Calculated properties

Formula	Space group	Functional	Volume [Å³/atom]
W5As4	I4/m	r²SCAN	17